First-principles data

When an Ag atom occupying a Mg lattice site (site 2 of 3) in ZnMgO2 (P3m1) (1 of 9 replaced) is calculated with hybrid DFT (HSE06) (remark: doubtful), the computed widest gap in the density of states around EF is 1.721 eV. Experiment gives Mg0.5Zn0.5O (alloy) a band gap of 4.5 eV (film). When Rb2SeF4Br2 (I4/mmm) is calculated with vdW-DF2, the computed widest gap in the density of states around EF is 2.090 eV and the computed energy gap between occupied and unoccupied states is 2.090 eV. We ran DSH on MgSnC2O6 (R-3) and found that its computed widest gap in the density of states around EF is 6.245 eV and its computed energy gap between occupied and unoccupied states is 6.245 eV. We ran hybrid DFT (HSE06) on a Ni atom occupying a Cu lattice site in hexagonal delafossite CuYO2 (1 of 8 replaced) (remark: doubtful) and found that its computed widest gap in the density of states around EF is 2.064 eV. Measurements on undoped CuYO2 (phase not stated) find an optical gap of 3.5 eV.